DFT results

[DFT-PBEsol] CaTi4O8 (R-3m), neutral Ti vacancy (site 1 of 2), 26-atom cell, from the pure elements: E_f = 7.37 eV
[r2SCAN+D3(BJ)] Cu2InAlS2Se2 (#5), V_Al[0], 32-atom supercell, elemental reference states: E_f = 3.84 eV